Simulation summary

[r²SCAN on r²SCAN+rVV10 geometries] clean (100)-oriented TiN surface, C atom (bonded to 3 H and F) of intact adsorbed CH3F, areal coverage of 0.86 per square nanometer (remark: the hole is probably overscreened in this small cell): net Bader charge of the core-ionized carbon atom, core-hole charge included = -0.72 e, adsorbate's uptake of Bader electrons in response to core ionisation (overstates the charge transfer) = 0.77
[harmonic transition-state theory on r²SCAN+rVV10//rev-vdW-DF2] reaction Ru(C2H5)Cp(CO)2* + O* → Ru(C2H4)Cp(CO)2* + OH* on Ru(0001) precovered with 5.0 O per nm², periodic surface cell of 1.59 square nanometres (remark: the same calculation in rev-vdW-DF2 missed its lab check on clean surfaces' barriers; may be too fast, as any rise to the separated fragments isn't counted): 200 °C forward rate constant per site at unit coverages, log10(k/s⁻¹) = -3.8, 300 °C forward rate constant per site at unit coverages, log10(k/s⁻¹) = -1.0, 400 °C forward rate constant per site at unit coverages, log10(k/s⁻¹) = 0.9
[DFT-r2SCAN] MoSi2 in I4/mmm, no. 139, (001) cleavage through a layer of substitutional Sc on Mo sites, C11b structure with 2.44 Sc atoms per nm² (equivalently 1 per 4 2D primitive cells), neutral cell, separation between planes 1.33 Å apart, both cleavage faces terminated by Si: unrelaxed E_sep (opening δ = 2.2 Å) = 4.224 J/m^2, decohesion energy for complete rigid separation = 4.584 J/m^2
[optB88-vdW on rev-vdW-DF2 geometries] bare W(110), ordered monolayer of the alcohol C10H5F17O (R-OH → RO* + ½ H2, R = 1H,1H,2H,2H-perfluorodecyl), 3.54 molecules per nm², 1 per cell (remark: this kind of calculation missed its lab check; such changes were mostly too negative; noisy by about 0.05 eV): overlayer-induced change in work function ΔW = -0.01 eV
[RPBE on rescaled r²SCAN geometries] Ni2Si in Pnma, no. 62, interstitial P atom (P_i), kick-out configuration with P on the Si site, in equilibrium with 1 bar PH3 and 1 bar H2, provided no compound precipitates (remark: not checked against measurements; the lowest interstitial has a host atom off its site, which may take a high barrier to reach; in the undisturbed crystal it would dissolve less, bind to vacancies more strongly and perhaps move faster): common logarithm of the equilibrium P-to-host atom ratio in solid solution at 100 °C = -42.8, common logarithm of the equilibrium P-to-host atom ratio in solid solution at 400 °C = -23.7, common logarithm of the equilibrium P-to-host atom ratio in solid solution at 800 °C = -14.7
[r²SCAN+rVV10] 5-cation-layer CeO2(111) slab (fluorite, Fm-3m) in vacuum, O → NH substitution, 3 per 51 Å² on each side (remark: not checked against measurements): mean Bader charge of the cations in cation layer 1, counted inward from the surface and averaged over the two faces = 2.31 e, mean Bader charge of the cations in cation layer 2, counted inward from the surface and averaged over the two faces = 2.39 e, mean Bader charge of the cations in cation layer 3, counted inward from the surface and averaged over the two faces = 2.39 e
[r²SCAN-D4/SMD//B3LYP-D4] the aqueous cleavage of the Si-O bond of Si(OSiH3)(OH)2-OSiH3 (a cluster model of SiO2) by F⁻, no further explicit waters, etchant at 1 mol/L, associative path (remark: this method missed its lab check; the change with temperature is unreliable; with so few waters the barrier may be far off): log10 of the pseudo-first-order Eyring rate constant per bond in s⁻¹ at 80 °C and 1 mol/L etchant = 6.8
[DFT-HSE06] alpha-quartz SiO2, B-Na pair (B_Si–Na_i), charge -1, spin 1/2, about C1 symmetry, nucleus: O with 2 Si at 1.60 to 1.66 Å, 1.66 Å from the atom with the most spin (remark: this charge is never the stable one): isotropic part of the ¹⁷O hyperfine tensor = -57.3 MHz, anisotropic ¹⁷O hyperfine coupling constant b (A∥ = a + 2b) = -2.53 MHz, ¹⁷O quadrupolar coupling constant CQ = -5.71 MHz, ηQ = 0.20, local spin population from Voronoi analysis = 0.026 electrons, net s-electron spin within the atom's projector augmented-wave sphere = 0.006 electrons
[HISS] Si, B-Si pair (B_Si–Si_i), spin state with total moment 0 μB for defect charge +1 and 1 μB for defect charge 0 (remark: one charge is never the lowest (negative U)): ΔQ (+1/0) = 4.71 amu^½ Å, maximum displacement of any atom between the q = +1 and q = 0 geometries = 0.58 Å
[r²SCAN+rVV10 on rescaled r²SCAN geometries] IrSi in Pnma, no. 62, Cl interstitial migration (remark: not checked against measurements; the small cell strains the interstitial, raising its energy; the small cell strains the saddle, raising its energy): migration energy for three-dimensional diffusion excluding zero-point energy = 1.30 eV, activation energy for three-dimensional migration including r2SCAN zero-point energy = 1.28 eV
[one-shot HSE06 on r²SCAN+rVV10 orbitals and geometries] a free-standing (010) film of 6 cation layers cut from non-polar orthorhombic (Pbcn) ZrO2, indexed on a 5.0 × 5.6 × 5.2 Å cell, with 1 H2O taken up on each face per 26 Å² cell (remark: this method missed its lab check; the Pbcn crystal isn't quite a minimum; it may have no barrier to the lower form; sensitive to the arrangement of H; only metastable; the k-mesh can miss a band edge): bulk-referenced ionization potential (average of the two surfaces) = 8.29 eV
[PBEsol on r²SCAN geometries] Mo3Si in Pm-3n, dissolved Rh, rich limits set by the pure elements or spontaneous vacancies, ignoring other compounds (remark: not checked against measurements): Q_int (equilibrium, Mo-rich, from the most stable site) = 7.00 eV, Q_int (equilibrium, Si-rich, from the most stable site) = 6.71 eV
[r²SCAN-D4/SMD//B3LYP-D4] the aqueous reaction Si(CH3)2(OSiH3)(C(CH3)3) + H2O → Si(OH)(CH3)2(C(CH3)3) + SiH3(OH), undissociated molecules at 1 mol/L in pure water, no explicit solvent (remark: checked against only a few measurements): ΔG_rxn at 25 °C = 7.3 kJ/mol
[DFT-r2SCAN] non-crystalline In–Ga–Zn oxide with [In]:[Ga]:[Zn] = 2:3:1, O atom (bonded to 2 In and 1 Ga; 3.60 Å from the defect) at an O vacancy holding two H (charge +2; as one H on metal and a hydroxyl; the missing O was bonded to 1 In and 2 Ga; nearest metals Ga at 1.8 Å, In at 2.2 Å, Ga at 2.5 Å, Ga at 3.4 Å and Ga at 3.8 Å) (remark: such values missed their lab check; a learned potential made the glass): ¹⁷O quadrupole coupling C_Q (eQV_zz/h) = 4.60 MHz, asymmetry parameter η of the electric field gradient tensor = 0.74
[r²SCAN ΔSCF on r²SCAN+rVV10 geometries] aminated m-HfO2(001) (3.8 μ-NH2 nm⁻², 3.8 μ-OH nm⁻²), Hf atom (in C8H25HfN4; bonded to 4 N, and to O and N of the surface) of reacted Hf(NMe2)4 (turned into C8H25HfN4 (with H from the slab, on N and O)), areal coverage of 0.95 per square nanometer (remark: not checked against measurements; the surface is metastable, as it has a lower form; other products may be lower; less sure for a transition metal in a compound): Hf 4f7/2 core-level shift referenced to Hf bound to 4 N in gaseous TDMAH = -0.18 eV, initial-state component of the Hf 4f7/2 CLS relative to Hf bonded to 4 N in gaseous TDMAH = 0.73 eV, core-hole screening contribution to the Hf 4f7/2 BE shift, referenced to Hf bonded to 4 N in gaseous tetrakis(dimethylamino)hafnium = -0.91 eV
[LDA + Kubo-Greenwood on PBEsol geometries] AlNi in Pm-3m, no. 221, random substitution of aluminum by indium, 25.0 defects per 100 lattice sites, i.e. 50% of the Al sublattice, static lattice, directionally averaged (remark: over 15% unsure, as the sampled cells differ; the extrapolation to zero broadening is over 20% unsure): ρ0 = 7.2 uOhm cm, ρ_res/c (c = defect concentration) = 0.29 μΩ cm per % of sites
[r²SCAN+rVV10 + harmonic transition-state theory on rescaled rev-vdW-DF2 geometries and vibrations] outward F diffusion at NiSi2(111) (Si-terminated), surface coverage of 5.9 F atoms per nm², 3 per supercell, most weakly adsorbed atom going from its most favorable site no deeper than 2.58 Å to its most favorable surface site, the rest left on the surface (remark: not checked against measurements; a whole plane shifted sideways, so it may depend on the slab's size; the saddle leads to a state with another adatom moved): log₁₀ k (T = 200 °C, k in s⁻¹) = 0.7, log₁₀ k (T = 300 °C, k in s⁻¹) = 2.8, log₁₀ k (T = 400 °C, k in s⁻¹) = 4.3
[rev-vdW-DF2] atomic chlorine adsorbed on the silicon-terminated (011) surface of PtSi, b < a < c setting, Cl coverage 1.3 nm⁻², lowest-energy site (remark: this method missed its lab check on pure metals): E_ads of Cl vs. HCl(g) − ½ H2(g), negative if exothermic = -1.54 eV
[DFT-r2SCAN] α-Al2O3 in R-3c, La on Al's site next to Y on Al's site, charge 0, atom: O with 4 Al at 1.89 to 2.14 Å and 1 La at 2.84 Å, 2.8 Å from the defect: net Bader charge on O in the ground state = -1.67 e, Δq_Bader(O) relative to the pristine bulk = 0.00 e
[r²SCAN on r²SCAN+rVV10 geometries] 2H-WSe2 (space group P63/mmc) with N replacing 1% of the Se atoms (3.2×10²⁰ cm⁻³), ordered uncharged dopants in a bulk layered crystal, r2SCAN+rVV10-optimized lattice of the undoped material, spin-orbit effects ignored (remark: not checked against measurements; its carriers are neither clearly free nor bound): total magnetic moment per dopant = 0.75 Bohr magnetons, atom-resolved magnetic moment M(N) = 0.12 Bohr magnetons, magnetic moment on the atoms neighboring N = 0.05 Bohr magnetons
[HSE06//r²SCAN+rVV10] Ge(100)-(2×1) with singly Cl-capped dimer atoms and 6.3 O/nm² adsorbed, removal of one surface atom as GeCl(g), in-plane supercell area: 1.28 nm2 (remark: not checked against measurements; a rebuilt layer, which a real surface needn't reach; an upper bound): removal energy of the most easily removed site found, with surface species providing any ligands = 3.04 eV
[ωB97M-V//r²SCAN+rVV10] HfF4(100) with one added HfF4 unit, reaction HfBr3* + F* + HBr(g) → HfBr4* + HF(g) at the added Hf atom (originally bonded to 6 F), 1.52 nm² cell (remark: not checked against measurements; a state may be metastable): energy change on ligand uptake = 0.54 eV
[harmonic transition-state theory on RPBE//rev-vdW-DF2] formation of COOH* and H* from HCOOH* on the Rh(211) slab with Cp preadsorbed at a surface density of 1.7 nm⁻², periodic surface cell of 1.78 square nanometres (remark: the barrier may be too high, as the path starts above the reactants' lowest state; the layer rearranges into a higher form than its reference, and a lower one may exist; the search may have missed a lower arrangement of the layer; any barrier to entering the layer is left out; the saddle is mainly another motion than the bond's breaking): common logarithm of the reaction probability per surface collision from the gas phase at 300 °C, layer blocking not included = -9.2
[DFT-r2SCAN] h-BN in P63/mmc, vacancy of B, net spin 1 μB at charge 0 and 2 μB at charge -1 (remark: may be a broken-symmetry spin state): ΔQ (0/-1) = 0.67 amu^½ Å, maximum displacement of any atom between the q = 0 and q = -1 geometries = 0.08 Å
[LAK ΔSCF on r²SCAN geometries] amorphous In-Ga-Zn oxide (In:Ga:Zn = 1:4:1), O atom (neighbours Ga at 1.85 Å (which has 4 O), Ga at 1.87 Å (4 O), Ga at 1.91 Å (5 O); 2.41 Å from the defect) at an O vacancy (charge +2; the missing O was bonded to 1 In and 3 Ga; nearest metals Ga at 2.1 Å, Ga at 2.2 Å, Ga at 2.3 Å, In at 2.5 Å and Ga at 3.1 Å) (remark: not checked against measurements; a learned potential made the glass; includes a lasting rearrangement of the glass; without the cell's charged background, about 0.2 eV higher per unit of positive charge): oxygen 1s core-level binding energy minus its mean value in the film without defects = 0.71 eV
[DFT-r2SCAN] vacant O site in amorphous In–Nb oxide (In:Nb = 5:1), average over sites (remark: a learned potential made the glass; not checked against measurements): lowest single-hop vacancy migration barrier, charge +2 = 0.56 eV
[rev-vdW-DF2] reaction HI* → H* + I* on Mo(110) precovered with 2.3 acac per nm², 1.75 nm² cell, acac: acetylacetonate (remark: this method missed its lab check on clean surfaces' barriers; the layer rearranges into a higher form than its reference, and a lower one may exist; the layer has a lower arrangement that the search missed; the saddle is mainly another motion than the bond's breaking): Ea,rev (from separately adsorbed products) = 3.08 eV
[PW6B95-D3(BJ)//ωB97X-D3(BJ)] reaction of MoClF5 with HCl to form MoCl2F4 and HF in the gas phase (remark: the same calculation in ωB97M-V missed its lab check on activation energies): enthalpic barrier at 298 K from infinitely separated reactants along the singlet reaction path = 85.8 kJ/mol
[PBEsol on HSE06 geometries] 4H-SiC in P6_3mc, no. 186, defect pair of vanadium on the Si site and an interstitial F atom, 4H host, spin-1 center with charge -2 at the hexagonal silicon site, roughly Cs symmetric: total carbon spin population = 0.07 electrons, total fluorine spin population = 0.04 electrons, total silicon spin population = 0.24 electrons, total vanadium spin population = 1.65 electrons
[r²SCAN with half a core hole] low-density amorphous InGaZnO4 (4.75 g/cm³), O atom (neighbours Zn at 1.84 Å (which has 3 O), Ga at 1.86 Å (4 O), Zn at 2.00 Å (4 O)), quenched structure 8, no defects, broadening of 1 eV, energy axis shifted so the ZnO peak matches experiment (remark: not checked against measurements; a learned potential made the glass): O K-edge absorption intensity at the top of peak 1 of 3 (as a cross section) = 0.99 Mb, O K-edge XANES peak height (absolute cross section, 2nd of 3 peaks) = 1.10 Mb, O K-edge absorption cross section at the 3rd of 3 peaks = 0.45 Mb
[DFT-HSE06] zircon-type ZrSiO4, F-P pair (F_O–P_Si), charge +1, spin 1/2, about Cs symmetry, nucleus: P with 3 O at 1.54 Å, part of the defect and with the most spin (remark: this charge is never the stable one): local spin population from Voronoi analysis = 0.498 electrons, net s-electron spin within the atom's projector augmented-wave sphere = 0.112 electrons, p-orbital spin population in the atom's PAW sphere = 0.224 electrons, integrated d spin density inside the atomic PAW sphere = 0.048 electrons
[HSE06 ΔSCF on r²SCAN+rVV10 geometries] hydroxylated β-Ga2O3(010) surface with 5.8 terminal and 5.8 bridging OH groups per nm², S atom (in CH3O3S; bonded to 3 O and C; accepting an H bond from O) of the adsorbed product of the step OH* + MeSO3H → O3SMe* + H2O, areal coverage of 0.73 per square nanometer (remark: its lab check passed, but had no case like this; the product may have lower forms): BE(S 2p3/2) relative to E_vac of the surface prior to adsorption (single-line experimental calibration) = 173.67 eV